Q: What does r2SCAN+rVV10 give for Sr5Ge2Bi2 (Cmce)?
A: The principal component of the electric field gradient at the germanium site is 0.73 ×10²¹ V/m², the η_Q(Ge) is 0.32, the Ge quadrupolar coupling magnitude is 3.46 MHz, the highest NQR transition frequency for Ge is 0.571 MHz, the principal component of the electric field gradient at the bismuth site is -9.29 ×10²¹ V/m² and the η_Q(Bi) is 0.55.

Task: estimate the DFT (r2SCAN) result for Mg3PN (P4/mbm).
Answer: principal component of the electric field gradient at the phosphorus site -0.61 ×10²¹ V/m², η_Q(P) 0.04, principal component of the electric field gradient at the nitrogen site -0.21 ×10²¹ V/m², η_Q(N) 0.00, N quadrupolar coupling magnitude 0.102 MHz and highest NQR transition frequency for N 0.077 MHz

Q: What does r2SCAN+rVV10 give for Fr5RbH6 (C2/m)?
A: The principal component of the electric field gradient at the rubidium site is 0.44 ×10²¹ V/m², the η_Q(Rb) is 0.59, the Rb quadrupolar coupling magnitude is 1.42 MHz and the highest NQR transition frequency for Rb is 0.750 MHz.

Q: What does r2SCAN+U give for F5FeZn (#14)?
A: The principal component of the electric field gradient at the zinc site is 6.72 ×10²¹ V/m², the η_Q(Zn) is 0.67, the Zn quadrupolar coupling magnitude is 19.8 MHz, the highest NQR transition frequency for Zn is 5.54 MHz, the principal component of the electric field gradient at the iron site is 3.37 ×10²¹ V/m² and the η_Q(Fe) is 0.18.

Q: What does DFT (r2SCAN) give for Al6OSi8Sr13 (#12)?
A: The principal component of the electric field gradient at the oxygen site is 4.27 ×10²¹ V/m², the η_Q(O) is 0.73, the O quadrupolar coupling magnitude is 2.64 MHz and the highest NQR transition frequency for O is 0.732 MHz.

Task: estimate the DFT (r2SCAN) result for Ag2La6Pd (#38).
Answer: principal component of the electric field gradient at the palladium site 11.7 ×10²¹ V/m², η_Q(Pd) 0.22, Pd quadrupolar coupling magnitude 187 MHz, highest NQR transition frequency for Pd 55.7 MHz, principal component of the electric field gradient at the silver site -5.41 ×10²¹ V/m² and η_Q(Ag) 0.97

Task: estimate the DFT (r2SCAN) result for GeLaMg (#62).
Answer: principal component of the electric field gradient at the lanthanum site 6.35 ×10²¹ V/m², η_Q(La) 0.37, La quadrupolar coupling magnitude 31.6 MHz, highest NQR transition frequency for La 6.68 MHz, principal component of the electric field gradient at the magnesium site 0.67 ×10²¹ V/m² and η_Q(Mg) 0.58

Q: What does DFT (r2SCAN) give for AsCu2Pd2 (#15)?
A: The principal component of the electric field gradient at the copper site is 1.91 ×10²¹ V/m², the η_Q(Cu) is 0.72, the Cu quadrupolar coupling magnitude is 10.2 MHz, the highest NQR transition frequency for Cu is 5.51 MHz, the principal component of the electric field gradient at the arsenic site is 5.66 ×10²¹ V/m² and the η_Q(As) is 0.49.

Task: estimate the DFT (r2SCAN) result for CdRh2S4 (#227).
Answer: principal component of the electric field gradient at the cadmium site 0.00 ×10²¹ V/m², principal component of the electric field gradient at the rhodium site -3.60 ×10²¹ V/m², η_Q(Rh) 0.00, principal component of the electric field gradient at the sulfur site 0.27 ×10²¹ V/m², η_Q(S) 0.00 and S quadrupolar coupling magnitude 0.455 MHz

Task: estimate the r2SCAN+rVV10 result for PaS4Sc (#12).
Answer: principal component of the electric field gradient at the scandium site 1.44 ×10²¹ V/m², η_Q(Sc) 0.06, Sc quadrupolar coupling magnitude 7.66 MHz, highest NQR transition frequency for Sc 1.64 MHz, principal component of the electric field gradient at the protactinium site 25.9 ×10²¹ V/m² and η_Q(Pa) 0.29

Q: What does DFT (r2SCAN) give for AlFeMn2 (#44)?
A: The principal component of the electric field gradient at the iron site is -1.06 ×10²¹ V/m², the η_Q(Fe) is 0.07, the principal component of the electric field gradient at the aluminum site is 0.50 ×10²¹ V/m², the η_Q(Al) is 0.33, the Al quadrupolar coupling magnitude is 1.78 MHz and the highest NQR transition frequency for Al is 0.524 MHz.

Q: What does r2SCAN+U give for Bi3LaMn4O12 (#6)?
A: The principal component of the electric field gradient at the lanthanum site is 11.0 ×10²¹ V/m², the η_Q(La) is 0.48, the La quadrupolar coupling magnitude is 55.0 MHz and the highest NQR transition frequency for La is 11.5 MHz.

Task: estimate the r2SCAN+rVV10 result for C19H13Cl2NO2S (#2).
Answer: principal component of the electric field gradient at the nitrogen site -5.67 ×10²¹ V/m², η_Q(N) 0.15, N quadrupolar coupling magnitude 2.80 MHz, highest NQR transition frequency for N 2.21 MHz, principal component of the electric field gradient at the sulfur site -23.8 ×10²¹ V/m² and η_Q(S) 0.76

Q: What does r2SCAN+rVV10 give for C28H24CoN4O10 (#2)?
A: The principal component of the electric field gradient at the cobalt site is -11.7 ×10²¹ V/m², the η_Q(Co) is 0.88, the Co quadrupolar coupling magnitude is 119 MHz and the highest NQR transition frequency for Co is 23.4 MHz.

Q: What does r2SCAN+rVV10 give for C15H11NO4 (P-1)?
A: The principal component of the electric field gradient at the nitrogen site is -8.47 ×10²¹ V/m², the η_Q(N) is 0.09, the N quadrupolar coupling magnitude is 4.19 MHz and the highest NQR transition frequency for N is 3.23 MHz.

Task: estimate the DFT (r2SCAN) result for Au3La4Rh (#25).
Answer: principal component of the electric field gradient at the rhodium site 10.7 ×10²¹ V/m² and η_Q(Rh) 0.82